Computed values

compound & space group & case & functional & remark & substitution energy [eV] \\
\hline
Ta2AgAl5 & P4/mmm & Hg substituting for Al (next to 2 Ag, 6 Al and 4 Ta), 1 in 20 & MACE-MPA-0 (machine-learned potential) & - & 1.40 \\
SiO₂ & R32, rhombohedral & point defect Sb_Si, 1/9 substitution & PBE & doubtful & 5.91 \\